Computed values

At the r²SCAN+rVV10 level, C26H24CoN10O4S4 (P-1) shows a shortest O–H bond length of 0.97 Å, a shortest C–H bond length of 1.08 Å, a shortest C–N bond length of 1.18 Å, a distance between nearest carbon atoms of 1.38 Å, a shortest C–S bond length of 1.63 Å and a shortest Co–N bond length of 2.03 Å.
At the r²SCAN+rVV10 level, Pd2Te3 (Cmcm) shows a shortest Pd–Te bond length of 2.61 Å.
At the r²SCAN+U level, C2CeNaO6 (Pmc21) shows a shortest C–O bond length of 1.28 Å, a shortest Na–O bond length of 2.31 Å and a shortest Ce–O bond length of 2.51 Å.
At the r2SCAN level, Hf3PtAl3Ge2 (P-62m) shows a shortest Pt–Al bond length of 2.55 Å, a shortest Al–Ge bond length of 2.62 Å and a shortest Hf–Pt bond length of 2.74 Å.